First-principles data

Within optB88-vdW//rev-vdW-DF2, the reaction Ru(C6H6)(chd)* → Ru(cyclo[CH2CHCHCHCHCH])(C6H6)* + H* on Al-terminated RuAl(100) precovered with 16.1 H per nm² (1.61 nm² cell, chd: 1,3-cyclohexadiene) (remark: the same calculation in rev-vdW-DF2 missed its lab check on clean surfaces' barriers; any barrier to entering the layer is left out; DFT didn't follow the whole path) is found to have a transition-state energy relative to the gas-phase reactant of 0.10 eV. A surface Zn atom (bonded to 4 O; 2.6 Å below the adsorbate-free surface's top heavy atom) beside reacted Zr(NEtMe)4 (turned into C12H33N4Zr (with H from the slab, on Ga and O)) on amorphous InGaZnO4 with 6.9 OH per nm² (coverage 0.43 per nm²) was studied in PBEsol ΔSCF on r²SCAN+rVV10 geometries (remark: its lab check passed, but had no case like this; one small patch, and a learned potential made the glass; the surface is metastable, as it has a lower form; its calibration, in a metal, may not carry over; other products may be lower), where its BE(Zn 2p3/2) relative to E_vac of the surface prior to adsorption (single-line experimental calibration) equals 1025.99 eV. Within r²SCAN+rVV10 on r²SCAN geometries, one impact of a neutral 15 eV Ar atom on reconstructed F-terminated a-SiO2 surface (incident along the normal, aimed at a point 0.1 Å from the highest atom, which is F, on a line that passes 0.10 Å from F 0.8 Å above the top and 1.02 Å from Si 0.4 Å below the top, slab at 0 K) (remark: not checked against measurements; a longer run might end differently; one trajectory, not a mean; a learned potential made the glass) is found to have a ΔE_lasting = E(relaxed slab with Ar) + E(whatever left it, at rest) − E(untouched slab) − E(free Ar) of 3.68 eV. Within RPBE, diffusion of the N vacancy along the Σ5 (310)[001] symmetric tilt grain boundary in rock-salt ZrN (remark: not checked against measurements) is found to have a segregation energy relative to the same defect in bulk ZrN (negative = favourable) of -0.32 eV. Ge on Y's site next to Ge on Y's site in cubic Y2O3 (Ia-3) (charge +1, spin 1/2, on the Y site with 6 O at a mean 2.28 Å and the Y site with 6 O at a mean 2.28 Å, about C1 symmetry, nucleus: Ge with 3 O at 1.82 to 1.89 Å, part of the defect and with the most spin) was studied in DD-PBE0 on HSE06 geometries (remark: this charge is never the stable one; the sign means little, as η is near 1), where its CQ(⁷³Ge) equals 18.8 MHz. Within HSE06, the Si_Ga–Cd_Ga pair in wurtzite gallium nitride (P63mc) (minimum-energy configuration at every charge state) (remark: not checked against measurements) is found to have a formation energy relative to the unstrained crystal at -1.5% hydrostatic volume strain, defect charge 0 of 50 meV, a formation energy relative to the unstrained crystal at +1.5% hydrostatic volume strain, defect charge 0 of -50 meV, a strain-induced shift in formation energy under -2% in-plane biaxial strain on (001), charge state q = 0 of 114 meV, a strain-induced shift in formation energy under +2% in-plane biaxial strain on (001), charge state q = 0 of -131 meV, an E_form(ε = -1%) − E_form(ε = 0), uniaxial σ ∥ [100], q = 0, lowest-energy orientation of 11 meV and an E_form(ε = +1%) − E_form(ε = 0), uniaxial σ ∥ [100], q = 0, lowest-energy orientation of -37 meV. the reaction SiHCl3* → SiHCl2* + Cl* on Co/Si-terminated CoSi(100) precovered with 1.9 (EtCp) per nm² (A = 1.56 nm²) was studied in optB88-vdW//rev-vdW-DF2 (remark: not checked against measurements; it may split as it lands), where its surface reaction energy ΔE, each adsorbate in its own cell equals -1.09 eV. N2H4(a) → NH2NH(a) + H(a) on Ir(211) precovered with 1.6 hexafluoroacetylacetonato ligands/nm² (1.82 nm² cell, hfac: hexafluoroacetylacetonate) was studied in harmonic transition-state theory on optB88-vdW//rev-vdW-DF2 (remark: the same calculation in rev-vdW-DF2 missed its lab check on clean surfaces' barriers; any barrier to entering the layer is left out), where its log10(reaction probability per collision from the gas) at 300 °C, site blocking by the layer ignored equals 0.0. Within PBEsol ΔSCF on HSE06 geometries, a Si atom (bonded to 2 O at 1.64 to 1.65 Å, 1 N at 1.70 Å and 1 Si at 2.38 Å; 1.5 Å from the defect's centre; 0.4 Å into the amorphous SiO2 from the interface) at an O vacancy (charge -1; spin moment 1 μB; 0.4 Å into the amorphous SiO2 from the interface) in a stack of SiO2 on Si3N4 (remark: atoms' shifts narrowly missed their lab check; one small model of the interface; the mean of any spin-split line; the carrier is trapped on other atoms nearby; the frozen core made Si's shifts 12% too large in test molecules) is found to have a Si 2p core-level shift relative to the same atom in the defect-free structure of -1.39 eV. zinc blende Zn0.67Mg0.33O with Sc on 4.17% of the cation sites and compensating vacancies on 2.08% of the cation sites (stress-free, one quasi-random Zn29Mg16Sc2O48 cell) was studied in r²SCAN+rVV10, where its effective CN of Zn equals 4.0, its mean Zn bond length equals 1.970 Å, its effective CN of Mg equals 4.0, its mean Mg bond length equals 1.958 Å, its effective CN of Sc equals 3.9 and its mean Sc bond length equals 1.982 Å. Within DD-PBE0 on HSE06 geometries, the Li_Ga–Fe_Ga pair in monoclinic gallium oxide (charge -1, spin 2, on the Ga site with 4 O at a mean 1.84 Å and the Ga site with 6 O at a mean 2.00 Å, about C1 symmetry, nucleus: O with 2 Ga at 1.84 to 1.85 Å and 1 Fe at 1.93 Å, 1.93 Å from the atom with the most spin) is found to have an isotropic hyperfine parameter a for ¹⁷O of -15.2 MHz, an A_dip(¹⁷O) (A∥ = A_iso + 2A_dip) of 1.68 MHz, a CQ(¹⁷O) of 6.61 MHz and a N↑ − N↓ in the atom's Voronoi cell of 0.072 electrons. Within HSE06, V_O with 2 added H near the a-HfO2/a-SiO2 interface (2.0 Å into the a-HfO2 from interface 1) (remark: one site in one model) is found to have a net spin magnetic moment in charge state +2 of 0.00 μB. Within HSE06, the Lu_Hf defect in HfO2 (hafnium oxide) (Pca21) (charge 0, spin 1/2, about C1 symmetry, nucleus: Hf with 7 O at 2.09 to 2.22 Å, 2.12 Å from the atom with the most spin) (remark: a lower, rearranged state exists; the defect's images may have set the spin's place; the electron may be partly the host's own; the isotropic part lacks core polarization) is found to have an isotropic hyperfine coupling constant of ¹⁷⁷Hf of -15.2 MHz and a ¹⁷⁷Hf anisotropic hyperfine parameter b (A∥ = a + 2b) of -0.48 MHz. Within ωB97X-D3(BJ), an intermediate in the gas-phase formation of HfClI3 and BCl2I from HfI4 and BCl3 via ligand exchange (in the singlet state, with the new bonds and those yet to be cleaved) is found to have a B-I bond distance (bond that forms during the reaction) of 2.26 Å and a Mayer bond order of the B–I bond formed in the reaction of 0.90. Within HSE06 on r²SCAN geometries, F interstitial at the Ga-core 30° Shockley partial dislocation in GaSb (gallium antimonide) (F-43m) (Burgers vector 1/6⟨112⟩, line along ⟨110⟩, glide plane (111), core structure: glide set, with its core atoms paired along the line, one defect per 17.3 Å of line) (remark: not checked against measurements; an electronic state is unsure) is found to have a most stable charge state at the dislocation core with the Fermi level at mid-gap of 1 e, a stable q (bulk site, EF − EV = Eg/2) of -1 e and a Fermi level above the bulk VBM at which the defect in the bulk changes between charge states +1 and -1 of 0.14 eV. the reaction CH3NH* → CH2NH* + H* on Al-terminated NiAl(100) was studied in optB88-vdW//rev-vdW-DF2 (remark: the same calculation in rev-vdW-DF2 missed its lab check; the barrier may be too low, as DFT didn't follow the whole path), where its intrinsic activation energy of the surface step, from the adsorbed reactant equals 1.15 eV. Within r²SCAN, the Ag_Mg defect in rock-salt magnesium oxide (N↑ − N↓ equivalent to 1 μB at q = 0 and 0 μB at q = -1) (remark: such values missed their lab check) is found to have a free-to-bound emission linewidth at 0 K (electron capture in charge state 0) of 0.71 eV and an emission bandwidth at 0 K for hole capture by a center of charge -1 of 0.59 eV. The etch step (*Ge)GeHF2 + H2O(g) → *GeH + GeHF2(OH)(g) (H2O breaking the last Ge-Ge back bond) on H/Ge(111) at a coverage of one H on every top-layer Ge atom (in-plane cell area of 1.25 nm²) was studied in transition-state theory on r²SCAN+rVV10 (remark: this method missed its lab check on barriers), where its log10 of the rate of passage through the TS in s⁻¹ per free site from the gas-phase reactant at 1 Torr and 25 °C equals -20.9, its log10 of the rate of passage through the TS in s⁻¹ per free site from the gas-phase reactant at 1 Torr and 250 °C equals -10.7, its log10 of the rate of passage through the TS in s⁻¹ per free site from the gas-phase reactant at 1 Torr and 600 °C equals -5.1, its log10 of the forward rate constant (s⁻¹) at 25 °C, starting from the adsorbed reactant equals -16.5, its log10 of the forward rate constant (s⁻¹) at 250 °C, starting from the adsorbed reactant equals -4.4 and its log10 of the forward rate constant (s⁻¹) at 600 °C, starting from the adsorbed reactant equals 2.1. the surface reaction CC(O)O_ads → CO2_ads + C_ads over Rh(100) was studied in RPBE//rev-vdW-DF2 (remark: not checked against measurements), where its surface reaction energy ΔE, each adsorbate in its own cell equals -0.54 eV. a shorted capacitor of polar (Pca21) Hf0.5Zr0.5O2 (001) between Ti-ended TiN(111) electrodes (8 cation planes thick, ordered alloy, rock-salt TiN strained to fit the film, abrupt single-domain model, polarization counted from cubic fluorite, with 1/6 O added for each outermost cation at its top interface, polarized toward the top interface) was studied in RPBE on r²SCAN+rVV10 geometries (remark: the same calculation in HSE06 missed its lab check; sensitive to spin), where its n-type SBH (polarization away from the interface) equals 0.84 eV and its electron Schottky barrier height with polarization pointing toward the interface equals 0.65 eV. the gas-phase ligand exchange WOF4 + SiCl(CH3)3 → WOClF3 + SiF(CH3)3 was studied in ωB97X-D3(BJ), where its activation entropy ΔS‡ at 298 K and 1 bar for the singlet pathway from isolated reactants equals -179.5 J/(mol K) and its ΔZPE‡ (singlet, relative to separated reactants) equals 3.0 kJ mol⁻¹. Within r²SCAN+rVV10, the etch step (*Si)2(*SiH)Si(OH) + H2O2(g) → (*Si)(*SiH)Si(OH)2 + *Si(OH) (H2O2 breaking the Si-Si back bond) on Si(100)-(2×1):H with one H per dimer atom (in-plane cell area of 1.18 nm²) is found to have a change in supercell dipole along the outward surface normal, from the pre-reaction surface to the post-reaction surface free of gaseous products of 0.03 e Å. Within r²SCAN, an H atom (neighbours Zn at 1.64 Å (which has 3 O), Zn at 1.65 Å (3 O); nearest O at 2.45 and 2.72 Å) at interstitial H (charge -1; as H on metal; nearest metals Zn at 1.6 Å, Zn at 1.7 Å, In at 3.3 Å, Zn at 3.5 Å and In at 3.6 Å) in amorphous indium-zinc oxide (1:1 In:Zn) (remark: such values missed their lab check, which had only other elements; a learned potential made the glass; usually not the lowest form at this charge; the sign means little, as η is near 1) is found to have a ²H quadrupole coupling constant C_Q of 0.050 MHz and an asymmetry parameter η of the electric field gradient tensor of 0.99. Within HSE06, La on Zr's site next to La on Zr's site in HfZrO4 (Pc) (polar orthorhombic phase, Hf and Zr in alternate (001) planes, charge -1, spin 1/2, about C1 symmetry, nucleus: La with 8 O at 2.30 to 2.85 Å, part of the defect, 2.3 Å from the atom with the most spin) (remark: this charge is never the stable one) is found to have a N↑ − N↓ in the atom's Voronoi cell of 0.032 electrons, a Ns↑ − Ns↓ in the atom's PAW sphere of 0.004 electrons, a p-orbital spin population in the atom's PAW sphere of 0.020 electrons, a d-projected spin magnetization within the atom's PAW sphere of 0.006 electrons and a f-electron spin density integrated over the atomic PAW sphere of 0.005 electrons. The band of the bend of CH bonded to two C and Pt (mixed with the C-C stretch of CH bonded to two C and Pt; antisymmetric deformation of CH3 bonded to Pt; the highest in wavenumber of 5 such; one mode per cell) at the reacting site after the step Pt(MeCp)Me3 → C9H15Pt* + H* (Pt(MeCp)Me3 dissociates at a C-H bond of the ring's methyl) on ruthenium(0001) carrying a quarter monolayer of oxygen in hcp hollows, (2×2) (simulation cell of 1.0 nm²) was studied in PBEsol (remark: not checked against measurements; the product may have lower forms), where its surface-normal component of the infrared intensity per cell equals 11 km/mol. Within PBEsol on HSE06 geometries, an O vacancy (charge 0; 2.2 Å into the amorphous SiO2 from the SiO2/HfO2 interface nearest the channel's upper face; nearest its centre are Si at 1.3 Å, Hf at 1.9 Å and O at 2.6 Å) in a stack of HfO2/SiO2 on a (110)-oriented silicon substrate (remark: atoms' shifts narrowly missed their lab check; one small model of the interface) is found to have an initial-state O 1s BE with the defect minus that without it, for one atom 3.4 Å from the defect center of -0.04 eV, an initial-state O 1s BE with the defect minus that without it, for one atom 3.6 Å from the defect center of 0.01 eV, an initial-state Si 2p BE with the defect minus that without it, for one atom 3.7 Å from the defect center of 0.01 eV, an initial-state O 1s BE shift due to the defect for the atom with the lower of 2 distinct values 3.8 Å from its center of 0.06 eV, a defect-induced initial-state O 1s binding-energy shift for one atom 3.8 Å from the defect center (higher-valued of 2 site types at that distance) of 0.25 eV and an initial-state O 1s BE with the defect minus that without it, for one atom 3.9 Å from the defect center of 0.05 eV. hydrogen interstitial defect in a-In-Sn-O, In/Sn = 1/1 was studied in HSE06 (relaxed in HSE06) (remark: a learned potential made the glass; probably too shallow; leaves out levels buried in the valence band), where its std. dev. over sites of the occupied H KS level, charge -1 equals 0.26 eV. The recoil ejection of S from the surface of surface obtained by adding 16.7 S atoms per nm² to bare Cu(110) (PKA: outermost S with 4 S–Cu bonds to the surface, E_PKA = 5.734 eV, direction: outward normal, cell: 0.72 nm², temperature: 0 K, one trajectory) was studied in r²SCAN molecular dynamics, where its outward z-displacement of S at time 9.11 fs equals 0.52 Å, its outward z-displacement of S at time 19.53 fs equals 1.06 Å, its outward z-displacement of S at time 32.38 fs equals 1.58 Å, its outward z-displacement of S at time 45.71 fs equals 2.02 Å, its outward z-displacement of S at time 66.15 fs equals 2.54 Å and its outward z-displacement of S at time 91.38 fs equals 3.01 Å. Within r²SCAN, Ca-Si co-doped h-BN-like AlN (16.7% Ca, 16.7% Si of cation sites), constrained to be planar (epitaxial constraint: wurtzite-phase (0001), biaxial strain 0%, single quasirandom configuration, Al32Ca8Si8N48) (remark: not checked against measurements) is found to have a lattice constant a of 3.185 Å and a lattice constant c of 4.774 Å. The In_Cd defect in Mg3CdTe4 (P-43m) (chemically ordered alloy) was studied in DD-RSH-CAM (remark: spin-orbit coupling matters here, and is left out; a charge may not be stable; this method missed its lab check), where its (+/0) thermodynamic transition level above the valence band edge equals 2.59 eV, its (+/0) thermodynamic transition level below the conduction band edge equals 0.77 eV, its (0/-) thermodynamic transition level above the valence band edge equals 2.64 eV and its (0/-) thermodynamic transition level below the conduction band edge equals 0.71 eV. Within HSE06, interstitial H near the interface of monoclinic ZrO2(001) on amorphous SiO2 (0.7 Å into the amorphous SiO2 from interface 1, bonded to 1 O at charge +1, bonded to 1 Si at charge -1) (remark: one site in one model; a metastable level; this method missed its lab check) is found to have an E(0/-1) − Ev, m-ZrO2 of 2.19 eV, a (0/-1) defect level below EC of monoclinic ZrO2 of 3.02 eV, a 0/-1 CTL referenced to the VBM of amorphous SiO2 of 2.72 eV and a (0/-1) charge transition level below the CBM of amorphous SiO2 of 4.75 eV. the gas-phase reaction Mo(PF3)5 → Mo(PF3)4 + PF3 was studied in a collision-limit estimate on PBE0-D3(BJ) (remark: not checked against measurements), where its log10 of the upper-bound first-order rate constant (s⁻¹) in the high-pressure limit at 200 °C equals 0.1, its log10 of the upper-bound first-order rate constant (s⁻¹) in the high-pressure limit at 300 °C equals 3.3 and its log10 of the upper-bound first-order rate constant (s⁻¹) in the high-pressure limit at 400 °C equals 5.6.